First-principles data

[rev-vdW-DF2] reaction Ru(hfac)* → Ru* + hfac* on Ru(0001), hfac: hexafluoroacetylacetonate (remark: an earlier saddle may be higher): Ru–O distance in the transition state, breaking bond = 2.83 Å, transition-state imaginary-mode wavenumber with immobile slab atoms, sign dropped = 21 cm^-1, q_ads(TS), net Bader charge = -1.34 e, change in forward activation energy on including zero-point energy = -0.02 eV